Computed values

Task: estimate the r2SCAN + spin-orbit coupling result for TcMgF6 in P-31c, No. 163.
Answer: orbital moments (spins along c, Tc) -0.054 μB, orbital moments (spins along c, F) 0.003 μB, orbital moments (spins along [1 −1 0], Tc) -0.056 μB and orbital moments (spins along [1 −1 0], F) 0.003 μB

Task: estimate the r2SCAN with HSE06 band edges result for Al5C3N in P63mc (remark: With the donors and the acceptors in one growth, its two limits cross, so at every Fermi level some native defect's formation energy is below zero, and by these energies the crystal would disorder or decompose in that growth).
Answer: p type limit above valence band 1.01 eV and n type limit below conduction band 0.68 eV

Q: What does r2SCAN + spin-orbit coupling give for Co6NbTi5 in Immm, No. 71?
A: The magnetic anisotropy constant is 0.052 MJ/m³, the magnetic anisotropy energy is 0.0088 meV per magnetic atom and the magnetic anisotropy field is 0.28 T.

Task: estimate the r²SCAN result for In3Au2Y3 in P-62m, No. 189.
Answer: field gradient Vzz (Au) 9.02 ×10²¹ V/m², field gradient's asymmetry (Au) 0.00, quadrupole coupling size (Au) 119 MHz and highest NQR line (Au) 59.7 MHz

Task: estimate the HSE06 + spin-orbit coupling result for p-type conduction in CdSrGe in Pnma, No. 62.
Answer: Seebeck coefficient at 300 K (doping 1e+20 per cm³) -2 μV/K

Q: What does r2SCAN with HSE06 band edges give for a S substitutional on N (SN) in Zr3O3N2 in Cm, No. 8 (site 2a at 0.09 0 0.18, in the growth that favours it most) (remark: further charges may be stable)?
A: The formation energy with Fermi level at valence band top (charge +1) is -0.24 eV.

Q: What does r2SCAN + spin-orbit coupling give for Pt2IrRh2Ni2 in C2/m, No. 12?
A: The magnetic anisotropy constant is 7.43 MJ/m³, the magnetic anisotropy energy is 0.88 meV per magnetic atom, the magnetic anisotropy field is 36 T, the magnetic hardness parameter is 5.90 and the bound on the energy product is 53 kJ/m³.

Task: estimate the r²SCAN result for BaIr2Zn2B in P4/mmm.
Answer: field gradient Vzz (Ir) -23.6 ×10²¹ V/m² and field gradient's asymmetry (Ir) 0.54

Task: estimate the r²SCAN result for Al2Cu2PdNiHf2 in P-4m2, No. 115.
Answer: universal anisotropy index 0.77

Task: estimate the r2SCAN+rVV10 result for FeCoS2 in Aem2, No. 39.
Answer: rms displacement at 298 K (Co, a) 0.093 Å, rms displacement at 298 K (Co, b) 0.092 Å, rms displacement at 298 K (Co, c) 0.134 Å, rms displacement at 298 K (Fe, a) 0.087 Å, rms displacement at 298 K (Fe, b) 0.083 Å and rms displacement at 298 K (Fe, c) 0.126 Å

Q: What does r²SCAN give for RhIrO4 in Cmmm?
A: The field gradient's asymmetry (Rh) is 0.24, the field gradient Vzz (Ir) is -20.4 ×10²¹ V/m², the field gradient's asymmetry (Ir) is 0.79, the quadrupole coupling size (Ir) is 403 MHz and the highest NQR line (Ir) is 221 MHz.

Task: estimate the r²SCAN result for the 197Au Mössbauer spectrum of ZnAuBa2 in Amm2, No. 38.
Answer: quadrupole splitting (Au) -2.17 mm/s, field gradient Vzz (Au) -17.9 ×10²¹ V/m² and field gradient's asymmetry (Au) 0.96

Q: What does DD-RSH-CAM give for an In substitutional on Sn (InSn) in orthorhombic stannous sulfide in Pnma, No. 62?
A: The transition level above valence band (+1/0) is 0.16 eV, the transition level below conduction band (+1/0) is 0.92 eV, the transition level above valence band (0/-1) is 0.29 eV and the transition level below conduction band (0/-1) is 0.79 eV.

Q: What does r²SCAN give for SrRh2Zn2 in I4/mmm?
A: The energy above hull is 86 meV/atom.

Q: What does r2SCAN+rVV10 with HSE06 band edges give for P3121 BiPO4(10-10) on Fm-3m SrTe(100)?
A: The valence offset (film less substrate) is -2.71 eV and the conduction offset (film less substrate) is 0.01 eV.

Q: What does r2SCAN + spin-orbit coupling give for Y4Co2Zn3 in P2/m?
A: The orbital moments (spins along [−0.43 0 1], Co) is 0.061 μB and the orbital moments (spins along [1 0 0.56], Co) is 0.062 μB.